cotunnite HfO2 in Pnma was studied in r2SCAN meta-GGA, where its electron band mass equals 0.90 m0.